tetragonal Fe8Si [No. 139], (110) slab, 10.3-Å-thick slab by r²SCAN -> calculated energy gap 0.00 eV
rhombohedral HfScN2 [No. 166], (11-20) slab, 9.5-Å-thick slab by rMS-RPBEl (remark: doubtful: it includes the strain energy of another functional's geometry) -> surface energy 2.88 J m-2
BiSbSe3 [Cm] by r²SCAN -> effective mass of electrons 0.17 m_0
Pd2Ge [P31m], Pb substituting for Ge (site 1 of 2), 1 in 9 by HISS -> density of states within about 0.4 eV of the Fermi energy 0.173 states/eV per atom
Sc3Ir2Sn [P4/mmm], (110) surface, 8.8 Å film by r²SCAN -> E_vac − E_F 3.89 eV
TaMo [C2/m], (100) surface, 15.9 Å film by MS0 (remark: doubtful) -> density of states within about 0.2 eV of the Fermi energy 0.666 states/eV per atom
hexagonal GaTe, In_Te, 1-in-16 replacement by r2SCAN+D3(BJ) -> ΔE_sub 2.35 eV
hexagonal CoAuO2 [No. 194], Ni_Co, 1-in-8 replacement by r²SCAN -> total spin magnetic moment of the cell 1 Bohr magnetons, max. atomic spin moment m_s 1.331 Bohr magnetons
NaBa4CuC2O10 [I-42m], neutral Ba vacancy, 36-atom cell, from the pure elements by r²SCAN -> E_form 8.07 eV
monoclinic ZrHfS4 [No. 10] by HSE06+D3 -> calculated energy gap 1.76 eV
1T-NbS2, Ge_S, 1-in-18 replacement by optB88-vdW -> density of states within about 0.4 eV of the Fermi energy 0.530 states/eV per atom
trigonal Mo2C [No. 162], (10-10) slab, 18.0-Å-thick slab by HISS (remark: doubtful: it includes the strain energy of another functional's geometry) -> surface energy 3.46 J m-2
MnIr4 [I4/m] by TASK (remark: not the ground state) -> density of states within about 0.4 eV of the Fermi energy 0.732 states/eV per atom, spin polarisation near the Fermi level 23.68 %, max. atomic spin moment m_s 3.914 Bohr magnetons
delafossite CuScO2 [No. 166], Pt_Sc, 1-in-7 replacement by r²SCAN -> lattice constant a 3.207 angstrom, unit-cell parameter c 17.14 angstrom, mean distance between the dopant and its 6 nearest neighbours 2.167 angstrom, change in average atomic volume 0.060 %
orthorhombic AuPdMg3 [No. 63], (010) slab, 7.9-Å-thick slab by r²SCAN -> average nearest-neighbor distance ⟨d_NN⟩ 2.743 angstrom, distance between the top and bottom atomic planes of the slab 5.994 angstrom, shortest interatomic distance d_min 2.719 angstrom
tetragonal In5ZnRh2 [No. 84], Zn_In× (2-fold site), 32-atom simulation cell by r²SCAN -> density of states within about 0.4 eV of the Fermi energy 0.302 states/eV per atom
Y2PTe [P63/mmc] by PET-OMat-S (machine-learned potential) -> single-crystal elastic constant C44 58.72 GPa, Poisson's ratio (Hill) 0.237, polycrystalline longitudinal elastic wave velocity v_l 4.939 km/s, transverse acoustic velocity v_T in polycrystalline form 2.901 km/s, elastic Debye temperature θ_D 323.5 K
orthorhombic Hg4SSe3 [No. 31], Te_Se (site 2 of 2), 1-in-12 replacement by MACE-MPA-0+D3(BJ) (machine-learned potential) -> ΔE_sub 0.27 eV
In3PAs2 [Imm2], (100) surface, 8.5 Å film by r²SCAN -> surface energy 0.61 J m-2
monoclinic TlKS3 [No. 9], P_S (next to 2 S), 1-in-24 replacement by PBEsol+D3 -> total spin magnetic moment of the cell 1 Bohr magnetons, max. atomic spin moment m_s 0.360 Bohr magnetons
Sc2AsSe, (11-20) film, about 10 Å thick ({110} on the underlying cubic axes), with Bi for the outermost Sc by HSE06 -> E_vac − E_F 3.49 eV
tetragonal In2Ir [No. 140] by GGA-PBEsol -> E_f -0.15 eV/atom
trigonal Cd2MgSSe2 [No. 156], (11-20) slab, 7.8-Å-thick slab by HSE06 -> E_vac − E_CBM 3.84 eV
monoclinic WNb2S6 [No. 12], nanosheet, 1 layer thick by MACE-MPA-0 (machine-learned potential) (remark: doubtful: it includes the strain energy of another functional's geometry) -> E_f -0.84 eV/atom
Sc5Pt4Zn [P4/mmm], (101) surface, 13.0 Å film by optB88-vdW -> calculated energy gap 0.00 eV
hexagonal In3Pt2La3 [No. 189] by GGA-PBEsol -> E_f -0.83 eV/atom
PdAgSn4 [P4/mmm], (101) surface, 7.6 Å film by rev-vdW-DF2 -> E_vac − E_F 4.26 eV
alpha-V2Zn3O8, As_Zn (site 1 of 2), 1-in-6 replacement by LDA+U -> total spin magnetic moment of the cell 1 Bohr magnetons, max. atomic spin moment m_s 0.962 Bohr magnetons
monoclinic AuYSrSe3 [No. 11], (010) slab, 8.2-Å-thick slab by GGA-PBEsol -> E_vac − E_CBM 3.76 eV
tetragonal TiTa2O6 [No. 136] by GGA-PBEsol (remark: doubtful; without LO-TO splitting) -> highest Γ-point phonon frequency 694 cm⁻¹
ilmenite-type ZnSnO3 [R-3], (11-20) surface, 10.6 Å film by HSE06 -> ionization potential 8.08 eV
orthorhombic RhGdSi [No. 62], (110) slab, 3.7-Å-thick slab by optPBE-vdW (remark: doubtful: it includes the strain energy of another functional's geometry) -> surface energy 1.57 J m-2